Simulation summary

DD-RSH-CAM run on NaVO2F2 (P21) finished: calculated largest E_g near the Fermi energy = 6.554 eV, calculated energy gap between occupied and unoccupied states = 6.554 eV
r2SCAN meta-GGA run on VMnCoSi (F-43m) (remark: doubtful) finished: magnetic moment = 0.2 μB per atom